Simulation summary

Cd2SnO4 (Pbam), (110) surface, 9.7 Å film
functional: DFT (LDA)
E$_{vac}$ − E$_{VBM}$: 5.50 eV

Mg$_2$BN$_2$Br (C2/c, no. 15), (0 1 0) surface plane, 9.9 Å film
functional: DFT (LDA)
E$_{vac}$ − E$_{VBM}$: 5.46 eV

Sr2YTaO6 (P21/c), (010) surface, 5.9 Å film
functional: DFT-PBEsol
E$_{vac}$ − E$_{VBM}$: 5.01 eV

Al$_2$Ga$_3$PAs$_4$ (Cm, no. 8), (0 1 0) surface plane, 6.0 Å film
functional: HISS+SOC
E$_{vac}$ − E$_{VBM}$: 5.94 eV

K2HgCl4 (C2/m), (001) surface, 13.8 Å film
functional: SCAN+rVV10
E$_{vac}$ − E$_{VBM}$: 6.24 eV

SnGeSe$_2$ (P2$_1$/c, no. 14), freestanding sheet, 1 layer
functional: DFT (LDA)
E$_{vac}$ − E$_{VBM}$: 4.82 eV

Ag2Se (Pnma), (010) surface, 9.6 Å film
functional: r2SCAN+D3(BJ)-ATM
E$_{vac}$ − E$_{VBM}$: 5.56 eV

Ga$_3$InN$_4$ (I-42m, no. 121), (1 0 0) surface plane, 11.6 Å film
functional: DFT-HSE06
E$_{vac}$ − E$_{VBM}$: 4.73 eV

cerium bromide (P6$_3$/m, no. 176), (0001) surface plane, 12.9 Å film
functional: DFT-HSE06
E$_{vac}$ − E$_{VBM}$: 7.23 eV

AgZnGaTe3 (Cm), (010) surface, 10.8 Å film
functional: DFT-PBEsol
E$_{vac}$ − E$_{VBM}$: 5.06 eV

zircon-type thulium vanadate, (1 0 0) surface plane, 3.5 Å film
functional: DFT-r2SCAN
E$_{vac}$ − E$_{VBM}$: 7.08 eV

ScCuOS (P4/nmm), (101) surface, 16.5 Å film
functional: DFT (LDA)
E$_{vac}$ − E$_{VBM}$: 4.72 eV